[vdW-DF-cx] BaAg2Pd in Cmcm, -1.6% biaxial strain in the (100) plane: N(E) within ~0.2 eV of EF = 0.366 states/eV per atom
[r2SCAN meta-GGA] SiO2 in P6222, -2.4% uniaxial strain along [0001]: E_strain = 2.546 meV/atom, axial stress under uniaxial loading (tensile positive) = -2.414 GPa
[r2SCAN meta-GGA] B4N2PAs in Cm: ⟨dNN⟩ (As site, 3-fold coordination) = 2.102 Å
[PBEsol+D3(BJ)] GaAlCuLiSe4 in C2: theoretical band gap = 0.83 eV
[r²SCAN+SOC] VMgN2 in P63/mmc, using the MgMoN2 cell parameters: theoretical band gap = 0.00 eV
[WC] ordered CoGe0.4Si0.6 in P2/m (remark: doubtful: it includes the strain energy of another functional's geometry): E_f = -0.29 eV/atom
[DFT (PBEsol)] Ag2MgSiS2Se2 in C2: conduction-band effective mass = 0.17 m₀
[HSE12] TiTaNbHfC4 in P-1: N(E) within ~0.4 eV of EF = 0.215 states/eV per atom
[HSE06 hybrid DFT] MnSe (manganese selenide) in P-3m1: magnetization M = 0.00 μB per atom
[mBEEF] Co2PdSiO4 in Fmm2, +3% biaxial strain in the (001) plane, other dimensions held: magnetization M = 0.75 μB per atom
[DFT (PBEsol)] GeSi10C5 in P3m1, under an applied pressure of 16 GPa: volume = 11.5 Å3/atom
[SevenNet-l3i5 (machine-learned potential)] BiNiO3 (bismuth nickelate) in Pm-3m: frequency of the lowest Γ-point optical mode (negative values denote imaginary frequencies) = -179.2 cm⁻¹